Simulation summary

According to r2SCAN, Hf<sub>3</sub>Co<sub>2</sub>PdSn<sub>3</sub> in #189 has a formation energy from the elements of -0.40 eV atom⁻¹.

According to r²SCAN+D4, CuIrTe<sub>2</sub> in #164 has a formation energy from the elements of -0.11 eV atom⁻¹.

In experiments on Tl2SeO4 (Pnma), the formation enthalpy is -151 kcal/mol (298 K). According to r²SCAN+rVV10, Tl2SeO4 in P-3m1 has a formation energy from the elements of -0.93 eV atom⁻¹.

According to r2SCAN, YNi in Cmcm has a formation energy from the elements of -0.37 eV atom⁻¹.